Calculated properties

Q: What does r2SCAN on HSE06 geometries give for the Sn_Ga–V_N pair in alpha-GaN (charge +1, spin 1/2, about C1 symmetry, nucleus: Ga with 4 N at 1.93 to 1.95 Å, 3.13 Å from the atom with the most spin) (remark: the isotropic part lacks core polarization; in a test radical the isotropic part was over 25% off the all-electron value)?
A: The ⁶⁹Ga isotropic hyperfine coupling is 58.0 MHz and the axial hyperfine coupling constant b of ⁶⁹Ga (with A∥ = a + 2b) is 2.77 MHz.

Task: estimate the HSE06 result for Mn_Ga in β-Ga2O3 (charge -1, spin 5/2, on the Ga site with 6 O at a mean 2.00 Å, about Cs symmetry, nucleus: Ga with 4 O at 1.80 to 1.87 Å, 3.27 Å from the atom with the most spin, mean of 2 alike) (remark: the isotropic part lacks core polarization).
Answer: ⁶⁹Ga isotropic hyperfine coupling 5.74 MHz and axial hyperfine coupling constant b of ⁶⁹Ga (with A∥ = a + 2b) 0.47 MHz

Q: What does HSE06 give for Sn_P in zinc-blende GaP (space group F-43m) (charge 0, spin 1/2, about C1 symmetry, nucleus: Ga with 3 P at 2.33 to 2.34 Å and 1 Sn at 2.66 Å, 2.66 Å from the atom with the most spin) (remark: the isotropic part lacks core polarization)?
A: The ⁶⁹Ga isotropic hyperfine coupling is 104 MHz and the axial hyperfine coupling constant b of ⁶⁹Ga (with A∥ = a + 2b) is 61.4 MHz.

Task: estimate the HSE06 result for vanadium on the Ga site in zinc-blende GaAs (space group F-43m) (charge -1, spin 3/2, about C3v symmetry, nucleus: Ga with 4 As at 2.44 to 2.47 Å, 3.98 Å from the atom with the most spin, mean of 6 alike) (remark: the isotropic part lacks core polarization).
Answer: ⁶⁹Ga isotropic hyperfine coupling 28.0 MHz and axial hyperfine coupling constant b of ⁶⁹Ga (with A∥ = a + 2b) 0.80 MHz